{"formula": "F9Ge3Mo", "sg": "Cc, no. 9", "xc": "r²SCAN+U", "formation enthalpy [eV per atom]": -2.34}
{"formula": "Pt2ScSrZn", "sg": "I-4m2, no. 119", "xc": "DFT-r2SCAN", "unscreened Drude ħω_p [eV]": 3.84, "lowest principal unscreened plasma frequency [eV]": 3.56, "lowest plasmon energy [eV]": 8.24, "negative of the ratio of the real to the imaginary part of the permittivity at 633 nm": 0.06, "solar absorptance αs (opaque) [%]": 48, "visible light transmittance of a 10 nm film [%]": 37}
{"formula": "Cr3Cu2MnO8", "sg": "R-3m, no. 166", "xc": "r²SCAN+U", "Bader partial charge averaged over Cu sites [e]": 0.98, "Bader partial charge averaged over Mn sites [e]": 1.96, "Bader partial charge averaged over Cr sites [e]": 1.86, "Bader partial charge averaged over O sites [e]": -1.19}
{"formula": "Na2Si3O7", "sg": "C2/c", "xc": "DFT-r2SCAN", "calculated Eg [eV]": 5.74}